DFT results

formula & space group & theory & Mn²⁺ emission energy (r2SCAN+U) [eV] \\
\hline
MgAlO(BO3) & Pmc21 & r2SCAN+U, scaled to measurement & 1.54 \\